the aqueous cleavage of the Ge-O bond of GeF3-OGe(OH)3 (a cluster model of GeO2) by H2O2 (keeping its O-O bond), 3 further explicit waters, etchant at 1 mol/L, associative path
functional: ωB97M-V/SMD//B3LYP-D4
remark: this method missed its lab check
relative free energy ΔG of the adduct IM5 at 25 °C (separated reactants taken as zero): -3.8 kJ mol⁻¹
Gibbs energy of the sixth activated complex (Ge-O cleavage) minus the summed Gibbs energies of the isolated reactants at 25 °C: 6.8 kJ mol⁻¹
G_rel of the product complex (25 °C, reference: infinitely separated reactants): -19.5 kJ mol⁻¹

oxidation of the germanium model compound GeF3–GeH3 at its Ge–Ge bond by the HO2⁻ anion in water, multistep oxidation in 1 M etchant with 3 extra explicit solvent waters
functional: PBE0-D3(BJ)/SMD//B3LYP-D4
remark: this method missed its lab check
relative free energy ΔG of the adduct IM5 at 25 °C (separated reactants taken as zero): 12.7 kJ mol⁻¹
Gibbs energy of the sixth transition state relative to the separated reactants (Ge-O forms, Ge-Ge breaks and Ge-O breaks, 25 °C): 21.7 kJ/mol
Gibbs energy of the sixth intermediate relative to the separated reactants (with the bond broken and nothing in its place, 25 °C): -50.5 kJ/mol
Gibbs energy of the seventh transition state relative to the separated reactants (Ge-O forms, O-O breaks and H transfer, 25 °C): 15.7 kJ/mol
G_rel of the product complex (25 °C, reference: infinitely separated reactants): -413.4 kJ mol⁻¹

Si–N bond cleavage by HF together with H3O⁺ in the silicon nitride cluster model Si(NH2)F2-NH2 in aqueous solution, associative mechanism, 3 additional explicit waters, preformed etchant complex at 1 mol/L
functional: ωB97M-V/C-PCM//B3LYP-D4
remark: this method missed its lab check
relative free energy ΔG of the adduct IM5 at 25 °C (separated reactants taken as zero): -127.9 kJ mol⁻¹
ΔG(TS5, Si-N breaking) at 25 °C relative to separated reactants: -66.2 kJ mol⁻¹
G_rel of the product complex (25 °C, reference: infinitely separated reactants): -158.1 kJ mol⁻¹